First-principles data

Within DFT-HSE06, Mg on Ga's site next to interstitial H in zinc-blende GaP in F-43m (charge -1, spin 1/2, about Cs symmetry, nucleus: P with 4 Ga at 2.35 to 2.37 Å, 2.37 Å from the atom with the most spin) (remark: this charge is never the stable one; the isotropic part lacks core polarization) is found to have a weakest principal phosphorus-31 hyperfine coupling of 160 MHz, a median-magnitude eigenvalue of A(³¹P) of 164 MHz and a ³¹P A-tensor principal component of greatest magnitude of 210 MHz.